Computed values

α-quartz silica, pair made of an Al dopant on a Si site and the Cu interstitial (Al_Si–Cuᵢ), q = 0 | r²SCAN | net Bader charge of one silicon atom located 4.0 Å from the centre of the defect 3.25 e | net Bader charge of one silicon atom located 4.1 Å from the centre of the defect 3.25 e
bare β-Si3N4(0001), surface Si atom (bonded to 3 N, and to F of the adsorbate; 0.4 Å below the adsorbate-free surface's top heavy atom) beside intact adsorbed SF6, coverage 0.67 per nm² | r²SCAN on r²SCAN+rVV10 geometries (remark: the surface is metastable, as it has a lower form; at best metastable, as a reacted form is lower) | atoms-in-molecules (AIM) charge on Si in the ground state 3.03 e | QTAIM charge of Si in the presence of the core hole, including the hole's charge 2.93 e
gallium nitride, pair made of a Be dopant on a Ga site and a Si dopant on a Ga site (Be_Ga–Si_Ga), charge 0, atom: Si with 4 N at 1.75 to 1.81 Å, part of the defect | r²SCAN | QTAIM atomic charge of Si in the ground state 3.03 e
TiSi₂(001) (Strukturbericht C54, clean surface), surface Si atom (bonded to 2 Si and 4 Ti, and to Si of the adsorbate; 0.1 Å above the adsorbate-free surface's top heavy atom; one of 2 alike) beside intact adsorbed SiF2, 0.64 nm⁻² coverage | r²SCAN on r²SCAN+rVV10 geometries (remark: the thin slab distorts; the surface is metastable, as it has a lower form; a bond of the surface opens) | atoms-in-molecules (AIM) charge on Si in the ground state -0.31 e | QTAIM charge of Si in the presence of the core hole, including the hole's charge -1.22 e
monoclinic ZrO₂(1̄11) hydroxylated to 4.5 bridged OH groups/nm², Si atom (bonded to H and 3 C) of intact adsorbed SiHMe3, 0.75 nm⁻² coverage | r²SCAN on r²SCAN+rVV10 geometries | atoms-in-molecules (AIM) charge on Si in the ground state 2.76 e | QTAIM charge of Si in the presence of the core hole, including the hole's charge 1.82 e | screening electrons gained by the adsorbate with the core hole (Bader count, which overstates charge transfer) 0.10
bare 4H-polytype SiC(112̄0), Si atom (bonded to 3 C and N) of intact adsorbed SiMe3(NMe2), 0.93 nm⁻² coverage | r²SCAN on r²SCAN+rVV10 geometries (remark: at best metastable, as a reacted form is lower) | atoms-in-molecules (AIM) charge on Si in the ground state 2.81 e | QTAIM charge of Si in the presence of the core hole, including the hole's charge 1.89 e | screening electrons gained by the adsorbate with the core hole (Bader count, which overstates charge transfer) 0.16
fluorinated monoclinic HfO2(001), with 7.6 bridging F per nm², Si atom (in SiH3; bonded to 3 H, and to O of the surface) of reacted trisilylamine (split into H6NSi2 (on Hf) and SiH3 (on O)), coverage 0.95 per nm² | r²SCAN on r²SCAN+rVV10 geometries (remark: one of several forms of this termination; the surface is metastable, as it has a lower form; other products may be lower) | atoms-in-molecules (AIM) charge on Si in the ground state 2.77 e | QTAIM charge of Si in the presence of the core hole, including the hole's charge 2.15 e | screening electrons gained by the adsorbate with the core hole (Bader count, which overstates charge transfer) 0.29
hydroxylated wurtzite ZnO(0001) (5.6 bridging OH/nm²), Si atom (bonded to N and 3 C) of intact adsorbed SiMe3(NMe2), 0.92 nm⁻² coverage | r²SCAN on r²SCAN+rVV10 geometries (remark: the slab has an unscreened polarization field; a bond of the surface opens) | atoms-in-molecules (AIM) charge on Si in the ground state 2.85 e | QTAIM charge of Si in the presence of the core hole, including the hole's charge 2.06 e | screening electrons gained by the adsorbate with the core hole (Bader count, which overstates charge transfer) 0.13